According to HISS, Ga on Si's site next to a vacancy of Si in zinc-blende SiGe (space group F-43m) (an ordered alloy, net spin 0 μB at charge +1 and 1 μB at charge 0) (remark: the same atoms are lower as another defect; such values missed their lab check) has a vertical emission energy for radiative capture of an electron by the defect in charge state +1 of 0.95 eV, an optical ionization energy (vertical) for electron detrapping from charge 0 of 1.18 eV, an E$_{em}$^vert (h⁺ capture, initial q = 0) of 0.17 eV and a vertical valence-band-to-defect transition energy, initial charge +1 of 0.40 eV.

According to CCSD(T)//ωB97X-D3(BJ), the vapor-phase elimination of atomic I from AlFI to give AlF (remark: not checked against measurements) has a bond cleavage energy at 0 K of 1.37 eV.

At the ωB97M-V//PBE0-D3(BJ) level, the gas-phase reaction Sn(NMe2)4 + NH3 → Sn(NH2)(NMe2)3 + HNMe2 (remark: not checked against measurements) shows a reaction enthalpy ΔH$_{r}$ at T = 298 K of 0.6 kJ/mol, a reaction Gibbs free energy at 298 K and 1 bar of -12 kJ/mol, a reaction Gibbs free energy at 500 K and 1 bar of -21 kJ/mol and a reaction Gibbs free energy at 700 K and 1 bar of -31 kJ/mol.

At the optB88-vdW//rev-vdW-DF2 level, the reaction Sc(acac)* + H* → Sc* + Hacac* on Sc/Si-terminated ScSi(010) (axes c < a < b) (Hacac: acetylacetone (enol), acac: acetylacetonate) (remark: the same calculation in rev-vdW-DF2 missed its lab check; the program warned about an electronic state; the saddle is only one stage's, and another may be higher; DFT didn't follow the whole path) shows a transition-state energy relative to the separately adsorbed reactants of 3.34 eV.

At the transition-state theory on r2SCAN+rVV10 level, the reaction Mo(NtBu)2(NMe2)2 → C12H29MoN4* + H* (by C-H scission; Mo(NtBu)2(NMe2)2 = bis(tert-butylimido)bis(dimethylamido)molybdenum) on clean (111) surface of copper (1.48 nm² surface unit cell, gas-phase pressure of 10 Pa) (remark: this method missed its lab check on sticking probabilities; with estimated vibrations) shows an Arrhenius activation energy for reaction from the adsorbed state (250 °C) of 1.06 eV, a log10 of the frequency factor for reaction of the adsorbed molecule in s⁻¹ at 250 °C of 13.8, a log10 k$_{fwd}$ (k$_{fwd}$ in s⁻¹, adsorbed reactant) at 250 °C of 3.6, a lg(k$_{rev}$/s⁻¹), T = 250 °C of 6.3 and a log10 of the reactive uptake coefficient at 250 °C of -0.8.

At the rev-vdW-DF2 level, the surface reaction HI_ads + O_ads → OH_ads + I_ads on Mo(110) (remark: not checked against measurements) shows a reaction energy for separately adsorbed reactants and products of -1.33 eV.

At the r2SCAN+rVV10 level, a freestanding nanosheet of polar Pmn2_1-phase HfO$_{2}$ with (011) faces and 8 cation layers (Miller indices based on a 3.4 × 5.1 × 3.8 Å unit cell, unpassivated, surfaces named according to the polarization before relaxation) (remark: not checked against measurements; the film left that phase as it relaxed, and what it became depends on the search; the phase may yet survive in DFT; a lower form may have been missed) shows a mean d(M–O_2c) at the P⁺ surface of 1.98 Å, an average Bader charge of O_2c on the P+ surface of -1.22 e, a mean d(M–O_3c) at the P⁺ surface of 2.13 Å, an average Bader charge of O_3c on the P+ surface of -1.33 e, a mean d(M–O_4c) at the P⁺ surface of 2.19 Å and an average Bader charge of O_4c on the P+ surface of -1.35 e.

At the CCSD(T)//PBE0-D3(BJ) level, the gas-phase reaction GaCl2(NEt2) → GaHCl2 + EtN=CHMe (remark: not checked against measurements) shows a reaction enthalpy ΔH$_{r}$ at T = 298 K of 115.9 kJ/mol.

At the RPBE level, B migration by the interstitial mechanism in Co (space group Fm-3m) (ferromagnetic) (remark: this method missed its lab check on diffusivities) shows an activation barrier for 3D migration neglecting zero-point vibrational energy of 1.38 eV and a 3D migration energy barrier E$_{m}$ with zero-point correction of 1.35 eV.

According to transition-state theory on rev-vdW-DF2//r2SCAN+rVV10, the reaction O-H* + SiH3Me → O-SiH2Me* + H2 (first ligand exchange) on SiO$_{2}$ (amorphous, OH coverage 4.1 nm⁻²) (A$_{cell}$ = 1.45 nm²) (remark: r2SCAN+rVV10 missed its lab check on barriers; one patch of a glass that a learned potential made) has a log10 of the rate constant (s⁻¹) for reaction from the adsorbed state at 300 °C of -0.6 and a log10 of the rate constant (s⁻¹) for reaction from the adsorbed state at 400 °C of 1.1.

According to optB88-vdW//rev-vdW-DF2, scission of surface-bound CH$_{3}$C into surface-bound CH$_{3}$ and a carbon adatom on the N/Ti termination of TiN(100) (remark: not checked against measurements) has a reaction energy for separately adsorbed reactants and products of 0.76 eV.

According to HSE06 ΔSCF on r2SCAN+rVV10 geometries, a P atom (bonded to 5 F, and to O of the surface) of intact adsorbed PF5 on hydroxylated α-Al$_{2}$O$_{3}$ (0001) facet with bridge-bonded OH at a surface concentration of 15.3/nm² (coverage = 0.73/nm2) (remark: its lab check passed, but had no case like this; at best metastable, as a reacted form is lower; a bond of the surface opens) has a P 2p3/2 BE (vs. E$_{vac}$ of the adsorbate-free surface, one-point calibration to experiment) of 140.88 eV.

At the r2SCAN level, an O atom (bonded to 1 In, 1 Ga and 2 Zn; 3.19 Å from the defect) at an O vacancy holding one H (charge -1; as H on metal; the missing O was bonded to 2 In and 1 Zn; nearest metals In at 2.0 Å, In at 2.1 Å, Zn at 2.4 Å, Ga at 2.8 Å and Ga at 2.9 Å) in InGaZnO$_{4}$ (amorphous) (remark: not checked against measurements; a learned potential made the glass; metals trap two of the electrons, and in HSE06 such forms are almost never as stable as charge +1; without the cell's charged background, about 0.2 eV higher per unit of positive charge; with the core hole its sign may differ) shows an initial-state oxygen 1s core-electron binding energy minus its mean value in the film without defects of 0.22 eV and an initial-state contribution to the O 1s binding energy shift, referenced to the same atom with no defect present of 0.24 eV.

According to rev-vdW-DF2//r2SCAN+rVV10, the reaction Ge-H* + PH3 → Ge-PH2* + H2 on Ge(100)-(2×1), with one H on each dimer atom (1.28 nm² cell) (remark: not checked against measurements) has a ΔE$_{rxn}$ (separated reactants → adsorbed products) of -0.39 eV, a reaction energy from the separated reactants to the separated products of -0.37 eV and an energy required to desorb the gaseous product of 0.02 eV.

According to scalar-relativistic LDA, the H + P system (two neutral atoms in free space) (lowest-lying state found, central collision (b = 0), energy in the centre-of-mass frame) (remark: not checked against measurements) has a turning-point distance for a collision energy of 1 eV of 0.980 Å, a turning-point distance for a collision energy of 3 eV of 0.922 Å, a turning-point distance for a collision energy of 10 eV of 0.796 Å, a turning-point distance for a collision energy of 30 eV of 0.625 Å, a turning-point distance for a collision energy of 100 eV of 0.3999 Å and a turning-point distance for a collision energy of 300 eV of 0.2279 Å.

At the r2SCAN-D4//ωB97X-D3(BJ) level, dissociative electron ionisation of an isolated CF$_{2}$Cl molecule into CF$_{2}$⁺, atomic chlorine and 2 outgoing electrons (remark: not checked against measurements) shows a thermochemical threshold at 0 K of 13.48 eV.

According to r2SCAN+rVV10 on rescaled PBEsol geometries, nickel disilicide(132) (CaF2 type, unreconstructed, vicinal of (111), intact Si-Ni-Si terrace layer, 3rd lowest-energy edge (PBEsol, midpoint μ), min. CN = 4 at Ni, ΔN_Si = −1 per period vs. bulk + terraces) (remark: not checked against measurements) has a γ$_{surf}$ (chemical potentials midway between the pure elements' limits) of 1.7 J/m².

According to PBEsol, the band of the antisymmetric C-H stretch of CH3 bonded to N (the lower in wavenumber of 2 such; 5 modes per cell) at the reacting site after the step Si-H* + Hf(NEtMe)4 → Si-Hf(NEtMe)3* + HNEtMe on dimerized Si(100) slab (2×1 reconstruction, one terminal H per dimer atom) (1.2 nm² per periodic cell) (remark: the product may have lower forms) has an average bond length for the stretching mode of 1.111 Å.

At the optB88-vdW//rev-vdW-DF2 level, the reaction AlH3Br* + TiBr3* → TiHBr3* + AlH2Br* on Al-terminated γ-TiAl(110) (remark: this method puts whole depositions too far uphill; a bond is so stretched that an adsorbate may be little more than its pieces) shows a reaction energy for separately adsorbed reactants and products of -0.24 eV.

According to LAK ΔSCF on r2SCAN geometries, an O atom (neighbours Ga at 1.89 Å (which has 4 O), Ga at 1.94 Å (4 O), Zn at 2.05 Å (5 O), Ga at 2.26 Å (5 O); 3.7 Å from the defect) at an O vacancy holding one H (charge +1; as H on metal; the missing O was bonded to 2 Ga and 2 Zn; nearest metals Zn at 1.6 Å, Zn at 1.9 Å, Ga at 3.1 Å, Zn at 3.1 Å and Ga at 3.2 Å) in amorphous Ga-Zn oxide (Ga:Zn = 1:1) (remark: not checked against measurements; a learned potential made the glass; includes a lasting rearrangement of the glass; without the cell's charged background, about 0.2 eV higher per unit of positive charge) has an O 1s core-level shift (CLS) from the mean O binding energy in the pristine film of 0.36 eV.

According to PBE0-D3(BJ), gaseous Sr(allyl)2 has an electric dipole moment of 0.88 D, an energy of the highest occupied molecular orbital of -5.22 eV, a computed HOMO-LUMO separation of 4.11 eV, a ZPVE of 355.6 kJ/mol, a standard molar entropy at 298 K of 406 J/(mol K) and a calculated harmonic wavenumber of the strongest IR absorption band of 1582 1/cm.

According to CCSD(T) with measured sublimation enthalpies and rev-vdW-DF2's formation energy of the solid, the reaction MoBr4(g) + 2 Si2H6(g) → MoSi2(s) + 2 SiBr2(g) + 6 H2(g) has a heat of reaction at 298 K (ΔH) of -2.50 eV.

According to ωB97X-D3(BJ), gaseous Rh(OH)3 (name: trihydroxorhodium) has a stockholder (Hirshfeld) charge on Rh of 0.50 e and a net Hirshfeld charge per coordinated OH group of -0.17 e.

At the DD-PBE0 on HSE06 geometries level, the point defect O$_\text{P}$ in zinc-blende gallium phosphide (space group F$\bar{4}$3m) (charge 0, spin 1/2, about C3v symmetry, nucleus: P with 4 Ga at 2.35 to 2.39 Å, 4.42 Å from the atom with the most spin, mean of 6 alike) shows a Voronoi spin population of the atom of 0.009 electrons.

According to transition-state theory on ωB97M-V, the gas-phase reaction Al(acac)3 + NH3 → Al(NH2)(acac)2 + Hacac (acac: acetylacetonato) (remark: not checked against measurements; the saddle lies below the separated products; the barrier from the reactants' complex may be much higher) has a log10 of the pseudo-first-order rate constant in s⁻¹ at 100 Pa of co-reactant and 200 °C of -12.2, a log10 of the pseudo-first-order rate constant in s⁻¹ at 100 Pa of co-reactant and 300 °C of -9.6 and a log10 of the pseudo-first-order rate constant in s⁻¹ at 100 Pa of co-reactant and 400 °C of -7.8.

At the r2SCAN on HSE06 geometries level, the point defect P$_\text{O}$ in rock-salt magnesium oxide (charge 0, spin 1/2, about D3d symmetry, nucleus: O with 6 Mg at 2.09 to 2.18 Å, 3.01 Å from the atom with the most spin, mean of 6 alike) shows an eQV_zz/h at the ¹⁷O nucleus of -0.50 MHz and a Voronoi spin population of the atom of 0.044 electrons.

According to r2SCAN + transition-state theory, interstitial H in amorphous In-Zn-O with an In/Zn atomic ratio of 1/5 (150-atom cell, configuration 1) (remark: a learned potential made the glass; not checked against measurements) has a hydrogen/deuterium diffusion coefficient ratio, D$_{H}$/D$_{D}$, at 100 °C of 2.2, a hydrogen/deuterium diffusion coefficient ratio, D$_{H}$/D$_{D}$, at 200 °C of 1.8, a hydrogen/deuterium diffusion coefficient ratio, D$_{H}$/D$_{D}$, at 300 °C of 1.6 and a hydrogen/deuterium diffusion coefficient ratio, D$_{H}$/D$_{D}$, at 400 °C of 1.5.

At the r2SCAN + T-matrix and Boltzmann transport level, the point defect Ge$_\text{As}$ in zinc-blende gallium arsenide (space group F$\bar{4}$3m) (1E20 defects/cc, defect charge -1, free-carrier scattering off) (remark: this method missed its lab check on dopants that give free carriers; the defect's scattering is probably a little low; the change in the bonds probably reaches beyond the atoms calculated) shows a drop in κ$_{lat}$ at room temperature of 6.6 % and a Δ(1/κ) at room temperature of 1.7 m K/kW.

According to LDA, t-phase (P42/nmc) HfO$_{2}$ with Y and Gd dopants on 3.12% and 3.12% of the cation sites and compensating vacancies on 1.56% of the O sublattice (stress-free, Hf$_{30}$YGdO$_{63}$ SQS supercell, one configuration) (remark: not checked against measurements) has an orientationally averaged ε$_{∞}$ of 5.17.

According to ωB97M-V//PBE0-D3(BJ), the gas-phase reaction ZrCl3(OiPr) → ZrCl3(OH) + propene (remark: not checked against measurements) has a reaction enthalpy ΔH$_{r}$ at T = 298 K of 78.5 kJ/mol, a reaction Gibbs free energy at 298 K and 1 bar of 29 kJ/mol, a reaction Gibbs free energy at 500 K and 1 bar of -8 kJ/mol and a reaction Gibbs free energy at 700 K and 1 bar of -46 kJ/mol.

According to HSE06, freestanding monolayer h-BN with Ti substituted at the B site (remark: such values missed their lab check) has a trap level E$_{t}$ − E$_{v}$ (+1/0) of 1.50 eV, a charge-state transition energy E(+1/0) on the absolute vacuum scale of -5.07 eV, a trap level E$_{t}$ − E$_{v}$ (0/-1) of 5.01 eV and a charge-state transition energy E(0/-1) on the absolute vacuum scale of -1.55 eV.

At the r2SCAN+rVV10 level, one HCl molecule in Si$_{32}$P$_{4}$O$_{74}$ model of phosphosilicate glass with one phosphorus atom per eight silicon atoms (lowest-energy interstitial site of one cell, centre 3.03 Å from the nearest pristine host atom, shortest contact with the host H···O 1.78 Å, static configuration) (remark: the glass is a bond-switching model; for the intact gas, which may also react with the glass) shows a highest harmonic eigenfrequency of the guest with the glass immobilised of 2560 1/cm, a harmonic vibrational frequency of the guest's 2nd highest mode with the glass atoms frozen of 540 1/cm, a rigid-host harmonic frequency ω of guest mode 3 (in descending order of frequency) of 490 1/cm, a 4th highest guest harmonic frequency in the frozen-host approximation of 130 1/cm, a 5th highest guest harmonic frequency in the frozen-host approximation of 100 1/cm and a 6th highest guest harmonic frequency in the frozen-host approximation of 80 1/cm.